Q: What does rev-vdW-DF2 give for 3-layer MoSe2 with AbA BcB AbA stacking (stacking order: bottom → top, anions: uppercase) (remark: not checked against measurements)?
A: The van der Waals gap between the facing atomic planes of layers 1 and 2 from the bottom is 3.157 Å and the van der Waals gap between the facing atomic planes of layers 2 and 3 from the bottom is 3.157 Å.

Task: estimate the optB86b-vdW result for a 5-layer stack of BN in Ab Ca Ab Bc Cb stacking (stacking order: bottom → top, anions: uppercase) (remark: not checked against measurements).
Answer: van der Waals gap between the facing atomic planes of layers 1 and 2 from the bottom 3.255 Å, van der Waals gap between the facing atomic planes of layers 2 and 3 from the bottom 3.247 Å, van der Waals gap between the facing atomic planes of layers 3 and 4 from the bottom 3.251 Å and van der Waals gap between the facing atomic planes of layers 4 and 5 from the bottom 3.275 Å